First-principles data

We ran the study of a defect (r2SCAN, against HSE06's band edges, with one trapped carrier's self-interaction removed) on substitutional yttrium on the hafnium site in rhombohedral Ag2HfTeO6 in R3, rhombohedral and found that its defect formation energy at mid-gap under the most favorable growth conditions is 1.23 eV.
When Cd on Bi's site in Bi2MoO6 in Aea2 is calculated with the study of a defect (r2SCAN, against HSE06's band edges), the defect formation energy at mid-gap under the most favorable growth conditions is 0.88 eV.
We ran the study of a defect (r2SCAN+rVV10, against HSE06's band edges) on interstitial Zn in AgIn2AsS2 in I-4m2 and found that its defect formation energy at mid-gap under the most favorable growth conditions is 1.00 eV and its interstitial formation energy at mid-gap (elemental reference) is -0.12 eV.
We ran the study of a defect (r2SCAN, against HSE06's band edges) on substitutional sodium on the mercury site in orthorhombic AgHg2BS4 in Pmn21, orthorhombic and found that its defect formation energy at mid-gap under the most favorable growth conditions is 0.70 eV.
We ran the study of a defect (r2SCAN, against HSE06's band edges) on Co on Ni's site in Mg2Ni3O8 in C2/m and found that its defect formation energy at mid-gap under the most favorable growth conditions is 0.16 eV.
We ran the study of a defect (r2SCAN, against HSE06's band edges) on Mn on Mg's site in MgAl2SiN4 in Pmn21 and found that its defect formation energy at mid-gap under the most favorable growth conditions is 0.11 eV.
We ran the study of a defect (r2SCAN+rVV10, against HSE06's band edges) on an aluminum interstitial defect in rhombohedral CdGaSbTe in R3m, rhombohedral and found that its defect formation energy at mid-gap under the most favorable growth conditions is 1.80 eV and its interstitial formation energy at mid-gap (elemental reference) is 1.74 eV.
We ran the study of a defect (r2SCAN, against HSE06's band edges) on a magnesium interstitial defect in tetragonal HfZrO4 in P-4m2, tetragonal and found that its defect formation energy at mid-gap under the most favorable growth conditions is 0.16 eV and its interstitial formation energy at mid-gap (elemental reference) is -0.37 eV.
When interstitial Li in Sc3Ga5O12 in Ia-3d is calculated with the study of a defect (r2SCAN, against HSE06's band edges, with one trapped carrier's self-interaction removed), the defect formation energy at mid-gap under the most favorable growth conditions is 1.55 eV and the interstitial formation energy at mid-gap (elemental reference) is -0.79 eV.
We ran the study of a defect (r2SCAN+rVV10, against HSE06's band edges, with one trapped carrier's self-interaction removed) on substitutional silver on the magnesium site in rhombohedral Mg2TeSe in R3m, rhombohedral and found that its defect formation energy at mid-gap under the most favorable growth conditions is 0.66 eV.
We ran the study of a defect (r2SCAN, against HSE06's band edges) on a magnesium interstitial defect in orthorhombic Ag3PS4 in Pmn21, orthorhombic and found that its defect formation energy at mid-gap under the most favorable growth conditions is 2.45 eV and its interstitial formation energy at mid-gap (elemental reference) is -0.48 eV.
When substitutional beryllium on the gallium site in cubic La3Ga5O12 in Ia-3d, cubic is calculated with the study of a defect (r2SCAN, against HSE06's band edges, with one trapped carrier's self-interaction removed), the defect formation energy at mid-gap under the most favorable growth conditions is 1.35 eV.
When interstitial H in Y3InO6 in R-3 is calculated with the study of a defect (r2SCAN, against HSE06's band edges), the defect formation energy at mid-gap under the most favorable growth conditions is 0.86 eV.
We ran the study of a defect (r2SCAN, against HSE06's band edges) on substitutional copper on the titanium site in trigonal Ti2SnO6 in P-31m, trigonal and found that its defect formation energy at mid-gap under the most favorable growth conditions is 1.70 eV.
We ran the study of a defect (r2SCAN, against HSE06's band edges) on substitutional lithium on the lead site in tetragonal Pb2ZrTiO6 in I4mm, tetragonal and found that its defect formation energy at mid-gap under the most favorable growth conditions is 0.53 eV.
When a nitrogen interstitial defect in tetragonal AgCu2SbSe4 in I-42m, tetragonal is calculated with the study of a defect (r2SCAN, against HSE06's band edges), the defect formation energy at mid-gap under the most favorable growth conditions is 3.73 eV and the interstitial formation energy at mid-gap (elemental reference) is 2.70 eV.